## PtSbSe (P3m1, #156), substitutional As impurity at the Sb site (AsSb), 1 in 9
r2SCAN results
substitution energy: 0.19 eV

## MgLaCu₂(101̄0) slab (P6₃/mmc, #194), 4.0 Å film
HSE06 results
remark: doubtful: it includes the strain energy of another functional's geometry
surface energy: 1.22 J/m²

## Ag₃AuIn₄O₈ (R3̄m, #166)
r2SCAN results
formation energy: -1.24 eV per atom

## Pd₅Ag₇(100) slab (C2/m, #12), 12.9 Å film
WC results
computed band gap: 0.00 eV